Calculated properties

Q: What does r²SCAN+rVV10 give for the reaction Bi (adatom) + As (top layer) → Bi (top layer) + As (adatom) (incorporation of an adatom) on otherwise bare Si(001)-2×1 surface with a full top layer of As atoms (2.36 nm² cell)?
A: The mean length of the Bi atom's bonds to the host (as an adatom) is 2.72 Å and the mean length of the Bi atom's bonds to the host (in the top layer) is 2.71 Å.

Q: What does rev-vdW-DF2//r²SCAN+rVV10 give for the etch step (*Ge)(*GeH)2Ge(NH2) + HF(g) → (*Ge)(*GeH)GeF(NH2) + *GeH2 (HF breaking the Ge-Ge chain bond) on (110) surface of germanium with every outermost atom terminated by a single hydrogen atom (1.36 nm² cell) (remark: not checked against measurements)?
A: The adsorption energy before reaction (negative if bound) is -0.61 eV, the reaction energy (from the separated reactants to the product) is 0.80 eV and the reaction energy (from the separated reactants to the product, at the best site found) is 0.61 eV.

Q: What does HSE06 on r²SCAN geometries give for Be-substituted InAlP2 (P-4m2, 6.25% of In atoms replaced, dopant density 6.8×10²⁰ cm⁻³) (ordered alloy, periodic array of neutral dopants, at the undoped r2SCAN lattice, no spin-orbit coupling) (remark: this method missed its lab check)?
A: The calculated change in the band gap (undoped host with as many holes in jellium) is -0.005 eV, the optical effective mass (undoped host with as many holes in jellium) is 0.621 m_e and the unscreened plasma energy (undoped host with as many holes in jellium) is 1.23 eV.

Q: What does TASK on r²SCAN geometries give for 3C-SiC (space group F-43m) doped with 1.5×10²¹ cm⁻³ Se occupying 3.12% of the C sites (periodic array of neutral dopants, at the undoped r2SCAN lattice, no spin-orbit coupling) (remark: the same calculation in HSE06 missed its lab check)?
A: The calculated change in the band gap (undoped host with as many electrons in jellium) is -0.087 eV, the optical effective mass (undoped host with as many electrons in jellium) is 0.382 m_e and the unscreened plasma energy (undoped host with as many electrons in jellium) is 3.30 eV.

Q: What does B3LYP-D4/C-PCM give for the first intermediate in the aqueous cleavage of the In-P bond of In(OH)2(H2O)-PH2 (a cluster model of InP) by HBr (3 further explicit waters, etchant at 1 mol/L, its parts already together, a path on which the metal first binds the new group; at this point: with the bond whole and a new group other than water on the metal)?
A: The In-P distance (bond to the leaving group) is 2.508 Å, the In-Br distance (new bond) is 2.598 Å and the angle between the new bond and the bond to the leaving group is 129 degrees.

Task: estimate the DD-r²SCAN result for the fluorine-scandium pair (F_N–Sc_Ga) in α-GaN (net spin 1 μB at charge +1 and 0 μB at charge 0) (remark: one charge is never the lowest (negative U); it has rearranged away from the named sites; such barriers missed their lab check, and real ones can be far lower).
Answer: classical capture barrier from the configuration-coordinate curves (electron capture at charge +1) 0.00 eV, Marcus capture barrier (electron capture at charge +1) 0.00 eV, classical capture barrier from the configuration-coordinate curves (hole capture at charge 0) 0.52 eV and Marcus capture barrier (hole capture at charge 0) 0.58 eV

Task: estimate the HSE06 on r²SCAN geometries result for an H atom (neighbours Zn at 1.54 Å (which has 3 O), Ga at 1.74 Å (4 O); nearest O at 2.28 and 2.45 Å) at an O vacancy with one H 3.9 Å away (charge -1; as H on metal; the missing O was bonded to 2 Ga and 1 Zn; the metals nearest to the vacant site are Ga at 1.3 Å, Ga at 2.1 Å, In at 2.1 Å, Ga at 3.3 Å and Ga at 3.4 Å) in a-InGaZnO (In:Ga:Zn = 1:2:1) (remark: such values missed their lab check, which had only other elements; a learned potential made the glass; metals trap two of the electrons, and in HSE06 such forms are almost never as stable as charge +1).
Answer: quadrupole coupling C_Q of ²H 0.089 MHz and field-gradient asymmetry η 0.35

Task: estimate the r²SCAN ΔSCF on r²SCAN+rVV10 geometries result for a C atom (bonded to 3 H and Al; one of 2 alike) of intact adsorbed AlMe2(OiPr) on 4H-SiC(0001) surface with one OH bonded to each topmost Si atom (coverage 1.02 per nm²) (remark: not checked against measurements; an idealized termination).
Answer: core-level C 1s binding-energy shift (relative to C bonded to 3 H and Al in gaseous AlMe2(OiPr)) -1.78 eV, initial-state part of the C 1s shift (relative to C bonded to 3 H and Al in gaseous AlMe2(OiPr)) -0.70 eV and final-state (screening) part of the C 1s shift (relative to C bonded to 3 H and Al in gaseous AlMe2(OiPr)) -1.08 eV

Q: What does r²SCAN+rVV10//rev-vdW-DF2 give for the AlCl2* → AlCl* + Cl* step on an Rh(111) surface pre-dosed with 9.9 AlCl per nm² (1.01 nm² cell) (remark: this method puts whole depositions too far uphill; an adsorbed state may be short-lived; the layer rearranges into a higher form than its reference, and a lower one may exist; the slab's lower magnetic state isn't used)?
A: The reaction energy (each species adsorbed separately) is 2.10 eV.

Q: What does r²SCAN+rVV10 give for the band of the rock of CH3 bonded to C (mixed with the rock of CH3 bonded to N; the highest in wavenumber of 3 such; 2 modes per cell) at the reacting site after the step O-H* + Hf(NEtMe)4 → O-Hf(NEtMe)3* + HNEtMe on (2×1)-reconstructed Si(100) surface with each dimer capped by one OH and one H and all OH on the same side of the row (1.2 nm² cell) (remark: the product may have lower forms)?
A: The harmonic wavenumber of the band's lowest mode is 1088 cm-1, the harmonic wavenumber of the band's highest mode is 1106 cm-1, the harmonic wavenumber (as seen by a field normal to the surface) is 1098 cm-1 and the harmonic wavenumber (as seen by a field parallel to the surface) is 1104 cm-1.

Q: What does r²SCAN + harmonic transition-state theory give for an O vacancy near the interface of nitrided SiO2 on the polar faces of 4H-SiC (5.6 Å into the amorphous SiO2 from interface 1, the Si face, (0001), of 4H-SiC against nitrided SiO2, total charge 0, reaction: Si-Si + H2O → Si-OH + H-Si) (remark: one path at one site in one model; may include a change elsewhere in the stack; only H's modes are counted, with one too many at the saddle; no tunnelling; not checked against measurements)?
A: The kinetic isotope effect on the forward rate, hydrogen over deuterium (at 125 °C) is 1.4, the kinetic isotope effect on the forward rate, hydrogen over deuterium (at 400 °C) is 1.2, the kinetic isotope effect on the reverse rate, hydrogen over deuterium (at 125 °C) is 0.7 and the kinetic isotope effect on the reverse rate, hydrogen over deuterium (at 400 °C) is 0.9.

Task: estimate the binary-encounter-Bethe (BEB) theory on G0W0 levels//ωB97X-D3(BJ) result for gaseous AsF4 (name: arsenic tetrafluoride) (remark: not checked against measurements).
Answer: total electron-impact ionization cross section at 12 eV 0.00696 Å², total electron-impact ionization cross section at 15 eV 0.0934 Å², total electron-impact ionization cross section at 20 eV 0.968 Å², total electron-impact ionization cross section at 30 eV 3.28 Å², total electron-impact ionization cross section at 50 eV 5.86 Å² and total electron-impact ionization cross section at 70 eV 6.97 Å²